DFT results

We ran DFT (r2SCAN) on the $\mathrm{V_{Al}}^{0}$ defect (site 2 of 2) in ScGaAl$_2$N$_4$ in No. 6 (32-atom cell) and found that its mean radial displacement of the defect's first coordination shell (positive outward) is 0.275 Å and its maximum host-atom displacement is 0.356 Å. When ZnIn$_2$Te$_2$Se$_2$ in No. 42 is calculated with rSCAN (remark: doubtful: it includes the strain energy of another functional's geometry), the E$_{form}$ is -0.61 eV atom⁻¹. We ran r²SCAN+D3(BJ) on the $\mathrm{V_{Bi}}^{0}$ defect (next to 6 Se) in laitakarite (Bi$_4$Se$_3$) (28-atom cell) (remark: doubtful) and found that its total magnetization of the cell is 0.491 μB and its maximum local spin moment is 0.055 μB. We ran rev-vdW-DF2 on the $\mathrm{B_{C}}$ defect (next to 3 Ti and 3 Zr) in TiZrCN in No. 160 (1 in 8) and found that its electronic DOS in a window of about ±0.4 eV centered on the Fermi energy is 0.334 states/eV per atom. We ran DFT (r2SCAN) on Pt$_2$Pd$_2$GeSi$_3$ in No. 6 and found that its E$_{form}$ is -0.57 eV atom⁻¹. We ran HSE06@PBE on the (11-20) surface of LiYNCl in R3m (7.0 Å film) and found that its IP is 4.39 eV. We ran DFT (LDA) on the $\mathrm{O_{i}}^{0}$ defect in NaAlSi in No. 129 (24-atom cell) and found that its electronic DOS in a window of about ±0.4 eV centered on the Fermi energy is 0.170 states/eV per atom. We ran rev-vdW-DF2 on a 2D form of C in No. 166 (2 layers) and found that its average nearest-neighbour interatomic distance is 1.423 Å, its thickness t measured between outermost atomic centres is 3.491 Å and its mean interlayer distance is 3.491 Å.